filled skutterudite Os4LaSb12; LDA (remark: doubtful); mean density of states in a window of roughly ±0.4 eV centred on EF: 0.321 states/eV per atom